Simulation summary

Within LAK on r2SCAN geometries, an H atom (of a hydroxyl; nearest O at 0.969 and 2.19 Å; its O has Ga at 2.24 Å (which has 6 O), In at 2.26 Å (5 O), In at 2.28 Å (6 O)) at interstitial H (charge -1; as a hydroxyl; nearest metals Ga at 2.4 Å, In at 2.6 Å, In at 2.7 Å, In at 2.8 Å and In at 2.9 Å) in amorphous In-Ga oxide (In:Ga = 3:1) (remark: such values missed their lab check, which had only other elements; a learned potential made the glass; metals trap two of the electrons, and in HSE06 such forms are almost never as stable as charge +1; includes a lasting rearrangement of the glass) is found to have a NQCC C_Q for ²H of 0.285 MHz and a quadrupolar asymmetry parameter ηQ of 0.03. Within r2SCAN+rVV10, SiMe3(OH) adsorbed on bare monoclinic HfO2(-111) (not dissociated, surface concentration 0.76E14 cm-2) (remark: not checked against measurements; at best metastable, as a reacted form is lower in r2SCAN+rVV10) is found to have an adsorption energy E_ads (negative = exothermic) of -1.64 eV.